Calculated properties

Crystal, Space group, System, Method, Remark, Result
Pt8Nb, "I4/mmm, no. 139", (110) surface plane, r2SCAN meta-GGA, -, surface formation energy 1.9 J/m^2
TaAu5, P4/mmm, face: (0 0 1), "r²SCAN, with faces that a learned potential relaxed and DFT didn't", -, E_form of a 5 nm particle from MLFF-relaxed slabs not re-relaxed in DFT 0.194 eV/atom
Al2Zr9Sc, "P4/mmm, no. 123", (113) surface plane, r2SCAN meta-GGA, -, workfunction 4.1 eV
InDy2Te, "P6_3/mmc, no. 194", -, HSE06 hybrid DFT, 4f levels left out, calculated band gap 0.0 eV
ZrOTe, "P4/nmm, no. 129", -, r2SCAN meta-GGA, -, E_form -2.4 eV/atom
Ge2SeS, "Pmc2_1, no. 26", P_S, "r²SCAN+rVV10, against HSE06's band edges", -, acceptor level above the VBM 0.09 eV; ionisation energy of the defect's deepest level with respect to the closer band edge 0.09 eV
GaCa3N3, "P6_3/m, no. 176", -, r2SCAN meta-GGA, -, ρ 3.44 g/cc; decomposition energy (negative if stable) -8 meV/atom; crystal binding energy relative to isolated atoms 4.32 eV/atom
Bi3Sc4, "I-43d, no. 220", -, r2SCAN meta-GGA, -, E_form -0.8 eV/atom
FeAs2O6, "P-31m, no. 162", -, r²SCAN+U, -, site magnetic moment (max.) 3.55 μ_B; spontaneous magnetization 0.00 T; E(lowest non-FM order) − E(FM) -4 meV per magnetic atom
Zn3HgS4, "P-43m, no. 215", -, "HSE06 with spin-orbit coupling where it matters, at 300 K", -, HSE06 hole DOS mass 1.72 m₀
VTa7Ag4F48, "P1, no. 1", -, r²SCAN+D4, -, E_form -3.0 eV/atom
SnAg2BaS4, "I-42m, no. 121", -, HSE06 hybrid DFT, -, net magnetic moment μ 0.0 Bohr magnetons per atom